Computed values

| Formula | Symmetry | Functional | Modulus of rigidity [GPa] | Young's modulus [GPa] | Poisson's ratio ν | Density [g cm⁻³] | Bulk modulus [GPa] | A^U |
|---|---|---|---|---|---|---|---|---|
| Nb6CoAs2 | P-62m, No. 189 | r²SCAN | 80.3 | 212 | 0.32 | 8.55 | 198 | 0.02 |